DFT results

| compound | symmetry | system | functional | result |
|---|---|---|---|---|
| NbIO<sub>6</sub>(01-12) surface | No. 148 | - | r2SCAN+rVV10 | semilocal ionisation potential IP = E<sub>vac</sub> − E<sub>V</sub> 9.54 eV; semi-local DFT electron affinity (EA) 7.30 eV |
| YPd2Bi | Fm-3m | (110) surface | r2SCAN+rVV10 | work function 3.8 eV |
| Nd2NiSb2 | P-4m2 | (001) surface | learned potential, on a structure that it relaxed and DFT didn't | H adsorption energy from a machine-learned potential (structure relaxed with the same potential) 0.67 eV; CH<sub>3</sub> adsorption energy from relaxation with a machine-learned potential 1.41 eV; ΔE_H* − ΔE_CH<sub>3</sub>* (ML potential, structure optimized with the same potential) -0.74 eV |
| PtPbBi(110) surface | No. 216 | - | r2SCAN+rVV10 | work function 4.2 eV |